Simulation summary

amorphous InGaZnO4, Zn atom (neighbours O at 1.89, 1.89 and 1.98 Å; H at 1.70 Å; nearest metal Ga at 3.12 Å; 1.7 Å from the defect) at interstitial H (charge 0; as H on metal; nearest metals Zn at 1.7 Å, Zn at 1.7 Å, Ga at 3.1 Å, Ga at 3.2 Å and Zn at 3.4 Å)
functional: HSE06 on r2SCAN geometries
remark: a learned potential made the glass; the structure isn't a minimum in HSE06; this form is never the stable one in HSE06
N_s↑ − N_s↓ in the atom's PAW sphere: -0.011 electrons
atomic p spin population (PAW sphere): 0.017 electrons
net spin of d character in the atom's projector augmented-wave sphere: 0.061 electrons